formula & case & method & remark & quadrupole coupling C_Q of ¹⁷O [MHz] & field-gradient asymmetry η \\
\hline
InGaZnO$_{4}$ (amorphous, low density, 5.24 g/cm³) & O atom (bonded to 3 In and 1 Ga at 2.06 to 2.30 Å), defect-free, quenched sample 5 & DFT-r2SCAN & such values missed their lab check; a learned potential made the glass & 2.53 & 0.39 \\